Computed values

Calculations on Hf2Zr2C3S (Cmmm) (superlattice, 1/1 stacking) with WC yield a density of states within about 0.4 eV of the Fermi energy of 0.272 states/eV per atom.
With rMS-RPBEl, we obtain for Sn6TeSe (Pmmm) (superlattice, 1/1 stacking) (remark: doubtful) a density of states within about 0.4 eV of the Fermi energy of 0.457 states/eV per atom.
Calculations on Zn2CrWN4 (P3m1) (superlattice, 1/1 stacking) with DFT (LDA) yield a density of states within about 0.4 eV of the Fermi energy of 0.143 states/eV per atom.
With AM05, we obtain for Ti2Pd3Pt3 (R-3m) (1 + 1 superlattice) (remark: doubtful: the average over energy may be far from the value at the Fermi level itself, and can even change the other way) a density of states within about 0.4 eV of the Fermi energy of 0.728 states/eV per atom.
With vdW-DF-cx, we obtain for Ir4GaSn2Pb (P-6m2) (superlattice, 2/2 stacking) a density of states within about 0.4 eV of the Fermi energy of 0.488 states/eV per atom.
With TM, we obtain for HfTaCr4 (F-43m) a density of states within about 0.4 eV of the Fermi energy of 0.697 states/eV per atom.
Calculations on WPtPd (Imm2) with DFT-r2SCAN yield a density of states within about 0.4 eV of the Fermi energy of 0.512 states/eV per atom.
Calculations on Ta2V (P4/mmm) with MS-B86bl yield a density of states within about 0.4 eV of the Fermi energy of 1.496 states/eV per atom.